Calculated properties

| compound | symmetry | system | functional | remark | result |
|---|---|---|---|---|---|
| O vacancy with extra SH, near the a-SiO₂/a-InGaZnO₄ interface | - | 1.3 Å into the a-InGaZnO₄ from interface 1 | hybrid DFT (HSE06) | one site in one model; the passivant doesn't stay bonded at the defect | net spin magnetic moment in charge state +4 1 μ_B; largest local magnetic moment by Hirshfeld analysis, on S, charge state +4 0.66 μ_B |
| 3C-SiC | F-43m | niobium replacing carbon, charge state +1, Nb relaxed off-center | HSE06 (partly with r²SCAN force constants) + T-matrix | not checked against measurements; the defect's scattering is probably a little low; a charged defect's resonance can depend on the cell's size; from a small supercell, whose images affect the defect strongly | first (lowest) phonon-scattering resonance frequency, from phase shifts, whether sharp or broad 4.2 THz |
| sapphire (Al₂O₃) | - | complex formed by fluorine replacing oxygen and zirconium replacing aluminum, charge -1, spin 1/2, about C1 symmetry, nucleus: Al with 5 O at 1.89 to 2.05 Å, 3.06 Å from the atom with the most spin | r²SCAN on HSE06 geometries | the isotropic part lacks core polarization | isotropic hyperfine parameter a for ²⁷Al -52.1 MHz; b(²⁷Al) = (A∥ − A_iso)/2 2.87 MHz |
| sub-surface interstitial oxygen below tetragonal MoSi₂(110) with Mo/Si termination | - | least strongly bound atom of the O adlayer (9.3 nm⁻², 5 per cell), lowest-energy site at a depth of 2.15 to 4.3 Å, other adatoms remaining on the surface | rev-vdW-DF2 | - | maximum displacement of a substrate atom due to all O atoms in the supercell 1.15 Å; host-lattice strain energy per cell due to all O atoms 3.33 eV |
| H_i close to the Ge(001)–HfO₂ boundary | - | 7.0 Å into the Ge from interface 1, the upper (001) face of Ge against HfO₂, bonded to 2 Ge at charge +1, bonded to 1 Ge at charge -1 | TASK | one site in one model; shallow levels aren't counted | charge state of lowest formation energy with EF at the germanium valence band edge 1 e; stable charge state at the Ge CBM -1 e |
| amorphous In-Ga-Zn oxide (In:Ga:Zn = 2:1:3) | - | In atom (bonded to 6 O; 3.89 Å from the defect) at interstitial H (charge +1; as a hydroxyl; nearest metals Zn at 2.5 Å, Zn at 2.5 Å, Zn at 2.6 Å, In at 2.7 Å and In at 3.2 Å) | LAK on r²SCAN geometries | such values missed their lab check, which had only other elements; a learned potential made the glass; includes a lasting rearrangement of the glass | ¹¹⁵In C_Q 169 MHz |
| cleavage of the Si–O bond in Si(CH₃)(OH)₂-OSiH₃, a molecular model of low-k organosilicate glass, by the HF₂⁻ ion in water | - | associative pathway, 6 additional explicit waters, etchant concentration 1 mol/L | LC-ωPBE-D3(BJ)/SMD//B3LYP-D4 | this method missed its lab check | complexation free energy at 25 °C (reactant complex minus separated reactants) 17.3 kJ mol⁻¹; ΔG of TS1 for Si-F bond formation at 25 °C with respect to the separate reactants 63.4 kJ mol⁻¹; Gibbs free energy of the intermediate (adduct) relative to the separated reactants at 25 °C 52.3 kJ mol⁻¹; ΔG‡ of the second TS (Si–O scission with H transfer, 25 °C) measured from the separated reactants 57.1 kJ mol⁻¹; relative Gibbs energy of the post-reaction complex (25 °C, separated reactants as zero) 14.1 kJ mol⁻¹ |
| amorphous 10:1:1 indium-gallium-zinc oxide | - | O atom (neighbours In at 2.11 Å (which has 5 O), In at 2.20 Å (6 O), In at 2.24 Å (6 O), In at 2.27 Å (6 O)), no defects, quench #5, broadening = 1 eV, energy calibrated to expt. ZnO peak | r²SCAN with a full core hole | such values missed their lab check; a learned potential made the glass | E_onset (O K-edge, σ = 0.25 Mb) 531.73 eV; absorption-weighted mean photon energy ⟨E⟩ at the O K edge from 528 to 548 eV 538.25 eV; O K-edge XANES peak energy (peak 1 of 3) 533.3 eV; hν at the 2nd of 3 O K-edge absorption maxima 535.2 eV; position of the 3rd of 3 oxygen K-edge X-ray absorption peaks 537.0 eV |
| the reaction Ta(N(CH3)2)5(NH2)* + H* → Ta(N(CH3)2)4(NH2)* + HN(CH3)2* on N-terminated ε-TaN(10-11) | - | - | rev-vdW-DF2 | this method puts whole depositions too far uphill | ΔE_rxn (species adsorbed separately) -1.63 eV |
| O elimination from adsorbed CF₃C(O)₂CHC(CF₃)O, leaving adsorbed hfac and O on Rh(100) | - | hfac: hexafluoroacetylacetonate | optB88-vdW//rev-vdW-DF2 | not checked against measurements | ΔE_rxn (species adsorbed separately) -0.66 eV |
| perovskite phase of BaTiO₃ | - | (001) thin film commensurately strained to LaNiO₃, film space group P4mm | DFT (PBEsol) | not checked against measurements | calculated energy gap 1.93 eV |
| stibnite Sb2S3 | Pnma | vanadium (V, which isn't a vacancy) on Sb's site, on the 4c site with 5 S neighbours at a mean 2.70 Å, with the pure elements as reservoirs | r²SCAN+rVV10 with HSE06 band edges | not checked against measurements | formation energy ΔEf with the Fermi level at the center of the bandgap -1.46 eV; favored charge state for the Fermi level at the gap center 0.00 e |
| polar orthorhombic (Pca21) HfO2 with Gd on 6.25% of the cation sites and compensating vacancies on 1.56% of the O sites | - | (001) film at -1% biaxial strain, one quasi-random Hf30Gd2O63 cell, uniform polarization reversal with the polar and spacer layers swapping roles | r²SCAN+rVV10 | 4f levels left out | transition-state cell volume normalized per cation site 33.09 Å3; calculated energy gap (at the transition state) 4.18 eV |
| H/Si(100)-(2×1) with one H at each end of every dimer | - | reaction Si-H* + WCl5 → Si-WCl4* + HCl (ligand exchange on a hydrogen-ended surface), cell area 1.18 nm² | r²SCAN+rVV10 | - | ZPE contribution to Ea (from the adsorbed state) -0.08 eV; ZPE contribution to the barrier height measured from the separated reactants -0.06 eV; zero-point energy correction to the adsorption energy before reaction 0.02 eV; change in zero-point energy from isolated reactants to isolated products -0.04 eV |
| an interstitial O2 molecule in amorphous In-Ga oxide (In:Ga = 1:5) | - | - | HISS | a learned potential made the glass; not checked against measurements; only 4 of 8 sites gave a value; it may sooner change its charge at most sites; a lower hop is often missed; one hop doesn't show how mobile it is; the sites that gave a value needn't be typical | standard deviation of the lowest single-hop O₂ migration barrier over void-adjacent sites in charge state 0 0.79 eV |
| a Si dangling bond (backed by three C) near the interface of SiO2 on the polar faces of 4H-SiC | - | 0.8 Å into the 4H-SiC from interface 1, the Si face, (0001), of 4H-SiC against SiO2, total charge 0, reaction: Si• + H2S → Si-SH + H | DFT (r2SCAN) | one path at one site in one model; the end is hardly a minimum; not checked against measurements | reaction energy 1.58 eV |
| Pd2In | Pnma | (111) top surface, current in that plane and perpendicular to [1-10], single crystal with fully diffuse surfaces | r²SCAN + a Boltzmann size-effect model | not checked against measurements; its bulk resistivity comes from a calculation that missed its lab check | 295 K resistivity of a 5 nm-thick film 19.3 μΩ cm; 295 K resistivity of a 10 nm-thick film 14.0 μΩ cm; 295 K resistivity of a 20 nm-thick film 11.1 μΩ cm |
| wurtzite AlN | P63mc | Ga on Al's site next to Li on Al's site, charge 0, spin 1, about Cs symmetry, nucleus: Al with 4 N at 1.86 to 1.89 Å, 1.89 Å from the atom with the most spin, mean of 2 alike | r²SCAN on HSE06 geometries | the sign means little, as η is near 1 | ²⁷Al nuclear quadrupole coupling constant (NQCC) 3.41 MHz |
| rutile GeO₂ | - | technetium replacing germanium, charge +1, spin 1, about C2h symmetry, nucleus: Tc with 6 O at 1.91 to 1.94 Å, part of the defect and with the most spin | PBEsol on HSE06 geometries | transition-metal guests' couplings missed their lab check; the ground state is unsure; the orbital term is left out, and may be large | isotropic ⁹⁹Tc hyperfine coupling a -177 MHz; ⁹⁹Tc dipolar hyperfine constant b (A∥ = a + 2b) 53.6 MHz |
| step H₂O₂* + O* → OOH* + OH* on Mo(110) with a preadsorbed O coverage of 10.7 nm⁻² | - | supercell area of 1.12 nm² | rev-vdW-DF2 | this method missed its lab check on clean surfaces' barriers; the layer has a lower arrangement that the search missed; the layer rearranges into a higher form than its reference, and a lower one may exist; only an estimate, as no saddle converged; the clean surface's value is doubtful | coverage-induced shift of the transition-state energy from its clean-surface value, both relative to the gas phase 0.63 eV |
| rutile (TiO₂) | - | complex formed by gallium replacing titanium and the hydrogen interstitial, charge -1, spin 1/2, about C1 symmetry, nucleus: Ti with 6 O at 1.95 to 2.04 Å, with the most spin | hybrid DFT (HSE06) | hardly checked against measurements for such a metal; the orbital term is left out, and may be large | dipolar hyperfine constant T for ⁴⁷Ti (A∥ = a_iso + 2T) 13.3 MHz |
| InP | - | complex formed by oxygen replacing phosphorus and a phosphorus-on-indium antisite, charge +3, C3v symmetry, local vibrational mode: the highest of 5 found about its light atoms, mainly a stretch of P-O | RPBE at r²SCAN's lattice | - | harmonic vibrational frequency (64-site supercell, single k-point) 1023 cm⁻¹ |
| CO₂ adsorbed on bare wurtzite-phase ZnO(10-10) | - | coverage 0.75 × 10¹⁴ cm⁻², molecular state | ωB97M-V//r²SCAN+rVV10 | - | adsorbate binding energy Eb (more negative = stronger binding) -1.38 eV |
| wurtzite BeO | - | silver replacing beryllium | DD-RSH-CAM | this method missed its lab check on levels | emission FWHM at 300 K for electron capture in charge state 0 0.85 eV |